loss of neutral OAc on electron ionization of gas-phase Ru(OAc) to leave Ru⁺ and 2 free electrons by PBE0-D3(BJ)//ωB97X-D3(BJ) (remark: not checked against measurements; an atom's spin-orbit lowering may be too small) => 0 K thermochemical threshold energy 10.73 eV
gas-phase dissociative ionization e⁻ + PMe2(iPr) → PMe2⁺ + iPr + 2 e⁻ by PBE0-D3(BJ)//ωB97X-D3(BJ) (remark: not checked against measurements) => 0 K thermochemical threshold energy 10.72 eV
electron-induced heterolysis Se(SH)2 → Se(SH)⁺ + SH⁻ in the gas phase by r2SCAN-D4//ωB97X-D3(BJ) (remark: not checked against measurements; a ground state's spin is unsure) => 0 K thermochemical threshold energy 8.95 eV
dissociative attachment process e + MoF4 → F⁻ + MoF3 in the gas phase by B2GP-PLYP-D3(BJ)//ωB97X-D3(BJ) (remark: not checked against measurements) => 0 K thermochemical threshold energy 1.16 eV
gas-phase dissociative ionization e⁻ + TMDSO → CH3SiH(O)CH3⁺ (rearranged) + SiHMe2 + 2 e⁻, parent molecule: 1,1,3,3-tetramethyldisiloxane by ωB97M-V//ωB97X-D3(BJ) (remark: not checked against measurements) => 0 K thermochemical threshold energy 10.87 eV
dissociative ionization of gaseous ReO2(NH2) into ReO(NH2) + O⁺ + 2 e⁻ by electron impact by CCSD(T)//ωB97X-D3(BJ) (remark: not checked against measurements; a large triples correction) => 0 K thermochemical threshold energy 20.79 eV
the gas-phase dissociative electron attachment e⁻ + Ta(OEt)2 → Ta(OEt) + OEt⁻ by r2SCAN-D4//ωB97X-D3(BJ) (remark: not checked against measurements; a ground state's spin is unsure) => 0 K thermochemical threshold energy 4.00 eV
gas-phase ion-pair formation e⁻ + GaH3(PMe3) → GaH2(PMe3)⁺ + H⁻ + e⁻ by PBE0-D3(BJ)//ωB97X-D3(BJ) (remark: not checked against measurements) => 0 K thermochemical threshold energy 7.97 eV